According to r²SCAN+rVV10, the Cu-Ag-Bi compound CuAgBi [P1] has a density ρ of 9.90 g/cm3, a decomposition energy ΔEd (compound minus competing phases) of 45 meV per atom, an E_coh of 3.24 eV/atom and a DOS at EF of 0.26 per eV per atom.